Simulation summary

At the one-shot HSE06 on r2SCAN+rVV10 orbitals and geometries level, a slab model of the orthorhombic Pbcn ZrO₂ (010) surface (free-standing, 6 cation layers) (indexed with a = 5.0 Å, b = 5.6 Å, c = 5.2 Å, no adsorbates) (remark: not checked against measurements; the Pbcn crystal isn't quite a minimum; the film left that phase as it relaxed, and what it became depends on the search) shows an excess energy per surface area (mean of both faces, relative to the crystal) of 1.282 J/m² and an energy relative to the bulk monoclinic (P21/c) phase of 456.3 meV per cation.
At the PBEsol on r2SCAN+rVV10 geometries level, a Pca2_1 Hf₀.₅Zr₀.₅O₂ (011) slab in vacuum (8 cation layers) (P along c, Hf and Zr ordered on alternate planes, F substituted for 3 O per 37 Å² on each face, 2 F per O removed) (remark: not checked against measurements; includes the effect of the field from its faces' net charge) shows an excess energy per surface area (mean of both faces, relative to the crystal and free HF and H2O at 0 K) of -0.651 J/m² and an energy relative to the bulk monoclinic (P21/c) phase and free HF and H2O at 0 K of -135.1 meV per cation.
At the PBEsol on r2SCAN+rVV10 geometries level, a free-standing HfO₂ slab (parent phase: tetragonal P42/nmc, orientation: (001), cation layers: 2) (hkl in the 3.6 × 3.6 × 5.2 Å cell setting, O → 2 F substitution at a coverage of 2 per 25 Å² on each surface) (remark: not checked against measurements; the film left that phase as it relaxed, and what it became depends on the search) shows an excess energy per surface area (mean of both faces, relative to the crystal and free HF and H2O at 0 K) of -1.296 J/m², an energy relative to the bulk monoclinic (P21/c) phase and free HF and H2O at 0 K of -893.7 meV per cation and a magnitude of the difference between its faces' vacuum levels of 0.00 eV.